Computed values

BaPd<sub>2</sub>Bi<sub>2</sub> (#11) by HSE06 with spin-orbit coupling -> E<sub>g</sub>(HSE06) − E<sub>g</sub>(HSE06+SOC) 0.00 eV
Bi<sub>2</sub>Sn<sub>3</sub>Se<sub>6</sub> (#166) by HSE06 -> mean atomic volume 29 Å^3/atom
Y<sub>2</sub>SiTe (10-14) surface (#166) by the study of adsorption in HSE06 (starting from r2SCAN+rVV10's structures) -> sulfur adsorption energy calculated with the HSE06 hybrid functional -1.86 eV
Fe3Rh4Ge (P4/mmm) by r2SCAN -> E<sub>form</sub> -0.3 eV per atom
Heusler Au<sub>2</sub>ZrIn (#225) by r2SCAN+rVV10 -> bulk modulus 145 GPa
Ni<sub>2</sub>RhS<sub>4</sub> (#74) by r2SCAN -> mass density 5.32 g/cm^3, energy above the lowest-energy combination of other phases -2 meV atom⁻¹, cohesive energy E<sub>c</sub> 4.33 eV per atom, DOS(E<sub>F</sub>) 0.51 per eV per atom
HfNb<sub>2</sub>Mo (#216) by r2SCAN -> modulus of elasticity in shear 35 GPa, Young's modulus 97 GPa
Zr<sub>8</sub>C<sub>2</sub>N (#12) by r2SCAN -> mass density 6.35 g/cm^3, energy above the lowest-energy combination of other phases 103 meV atom⁻¹, cohesive energy E<sub>c</sub> 6.64 eV per atom, DOS(E<sub>F</sub>) 0.63 per eV per atom
MnO2 (I4/m), (110) surface by the study of adsorption in HSE06 (starting from r2SCAN's structures) -> energy of adsorption of OH from the Heyd–Scuseria–Ernzerhof (HSE06) functional 1.80 eV
Ti<sub>3</sub>N (11-26) surface (#167) by r2SCAN -> workfunction 3.3 eV
LiZrGe (P4/nmm), (001) surface by r2SCAN -> non-dissociative H<sub>2</sub>O adsorption energy with the r2SCAN functional -0.96 eV
MgCdZn2S4 (I-42m) by r2SCAN -> magnetization M 0.0 μB per atom
CaAl2P2 (P63/mmc) by r2SCAN -> mass density 2.43 g/cm^3, energy above the lowest-energy combination of other phases 26 meV atom⁻¹, cohesive energy E<sub>c</sub> 4.11 eV per atom
Zr<sub>7</sub>N<sub>8</sub> (#2), interstitial Zn atom (Zn<sub>i</sub>) by r2SCAN -> E<sub>bind</sub> (single Zn interstitial) -0.71 eV, intercalation voltage for one added Zn atom -0.36 V, ΔV<sub>rel</sub>(Zn_i) 0.5 Å^3, change in the cell's net magnetic moment due to a single zinc interstitial 0.00 μ_B
ScFeCo<sub>2</sub> (01-15) surface (#166) by r2SCAN -> surface energy 2.3 J m-2
La2MoN3 (Immm), (001) surface by RPBE -> ΔE_H (RPBE) -0.19 eV, ΔE_Cl (RPBE) -1.96 eV, hydrogen adsorption energy minus chlorine adsorption energy calculated with the RPBE functional 1.77 eV